Formula; System; Method; Remark; Quadrupole coupling C_Q of ¹¹⁵In [MHz]
amorphous InGaZnO4 cooled from the melt at 270 K/ps; "In atom (bonded to 5 O; to 6 O without the defect; 3.76 Å from the defect) at an O vacancy holding one H (charge +1; as H on metal; the missing O was bonded to 1 In, 1 Ga and 2 Zn; nearest metals Zn at 1.6 Å, In at 2.2 Å, Zn at 2.6 Å, Ga at 3.1 Å and In at 3.4 Å)"; LAK on r2SCAN geometries; "such values missed their lab check, which had only other elements; a learned potential made the glass; includes a lasting rearrangement of the glass"; 186